Calculated properties

Q: What does r2SCAN+rVV10 give for Ti2CO2 (#65)?
A: The atomic volume is 10.1 Å^3/atom.